According to DD-r2SCAN, Ca on Al's site next to interstitial H in α-Al2O3 (R-3c) (in its lowest form at each charge) (remark: the supercell may bias an open shell's anisotropy; not checked against measurements) has a lowest principal value of the elastic dipole (positive if it expands the crystal) (charge +1, Fermi level at the valence band top) of 18.0 eV, a middle principal value of the elastic dipole (positive if it expands the crystal) (charge +1, Fermi level at the valence band top) of 25.2 eV and a highest principal value of the elastic dipole (positive if it expands the crystal) (charge +1, Fermi level at the valence band top) of 30.4 eV.